Simulation summary

r2SCAN gives a neutral Ga vacancy in Ga3AlP4 [I-42m] (Ga-rich) a formation energy of 4.84 eV. r2SCAN gives germanium dissolved at low concentration in Nb$_{10}$C$_{7}$ [C2/m] an E$_{sol}$(Ge_C) of 2.50 eV, a C-site substitutional solution enthalpy of Ge at solute saturation of 3.62 eV and a relaxation volume of Ge on the C site of 11.9 Å^3. r2SCAN+D4 gives Sb$_{3}$AsTe$_{3}$ [R-3m] a bulk modulus B of 34 GPa. RPBE predicts that the ordered InAs$_{0.5}$P$_{0.5}$ (112) surface [P-4m2] has a RPBE adsorption energy of H of 0.31 eV. HSE06 gives Sr$_{2}$GaBr [P2$_{1}$/m] a calculated lowest direct bandgap of 0.21 eV and a calculated band-gap energy (incl. SOC) of 0.09 eV. HSE06 predicts that MgZnSn2As2P2 [C2] has a calculated energy band gap of 1.34 eV. the study of a defect in HSE06 (with r2SCAN's lattice and size correction) predicts that $\mathrm{Ba_{Cs}}$ in CsIOF$_{4}$ [Pnma] has an acceptor transition level of the defect above the valence band maximum (HSE06) of 4.30 eV, a HSE06-calculated depth ΔE of the deepest defect level from the closer of E$_{c}$ and E$_{v}$ of 2.48 eV and a HSE06 dopant donor ionization energy E$_{C}$ − E$_{D}$ of 2.48 eV. PBEsol gives the TiPd$_{2}$ (103) surface [I4/mmm] a work function φ of 4.49 eV. DD-RSH-CAM gives Zn$_{2}$GaO$_{2}$N [Cmc2$_{1}$] (against: GaN) a calculated fundamental gap at the DD-RSH-CAM level of 3.15 eV. r2SCAN predicts that $\mathrm{V_{Co}}^{×}$ in Y$_{2}$CoAl$_{4}$Ge$_{2}$ [I4/mmm] has a change in total cell magnetization due to one vacancy of 0.00 μB. r2SCAN+rVV10 gives LaSn$_{2}$ [Cmmm] a ρ of 7.17 g/cc, an energy relative to the most stable decomposition products of 15 meV atom⁻¹, a cohesive energy of 4.47 eV per atom and a density of states at the Fermi level of 0.46 per eV per atom. r2SCAN gives the hexagonal diplatinum silicide (20-21) surface a specific surface energy of 1.47 J m⁻². r2SCAN predicts that YZrIn$_{6}$ [P4/mmm] has a cell volume per atom of 23.4 Å^3/atom. r2SCAN predicts that $\mathrm{V_{Pd}}^{×}$ in ScPd$_{2}$Ga [Fm-3m] (Pd-rich) has a formation energy of 1.06 eV. r2SCAN+rVV10 gives SrV$_{4}$O$_{10}$ [P-1] a G of 48 GPa and a Young's modulus of elasticity of 124 GPa. r2SCAN+rVV10 predicts that MgCd$_{2}$Te$_{3}$ [Cc] has a ρ of 5.11 g/cc, an energy relative to the most stable decomposition products of 1 meV atom⁻¹ and a cohesive energy of 2.67 eV per atom. r2SCAN gives interstitial Si in Mn2Fe7 [P-3m1] a relaxation volume of one Si interstitial of 14.0 Å^3 and a change in total magnetization of the cell upon insertion of one Si atom of -0.59 μB. r2SCAN predicts that the Zr$_{3}$BS$_{3}$ (001) surface [P2$_{1}$/m] has a work function φ of 4.85 eV. HSE06 gives CuInW$_{2}$O$_{8}$ [C2/c] a calculated lowest direct bandgap of 1.75 eV. r2SCAN gives MnPd$_{4}$Al$_{3}$ [R-3m] a heat of formation of -0.81 eV per atom. HSE06 predicts that PbTi$_{3}$O$_{7}$ [P2$_{1}$/m] has a cell volume per atom of 12.1 Å^3/atom. r2SCAN predicts that L21 Pd$_{2}$MnGe has a ρ of 9.53 g/cc, an energy relative to the most stable decomposition products of 63 meV atom⁻¹, a cohesive energy of 4.25 eV per atom and a density of states at the Fermi level of 0.41 per eV per atom. r2SCAN predicts that ordered ZnSe$_{0.5}$S$_{0.5}$ [P-4m2] (spin polarisation off) has a heat of formation of -0.91 eV per atom. HSE06 gives SrZnAsF [P4/nmm] a calculated energy band gap of 1.49 eV.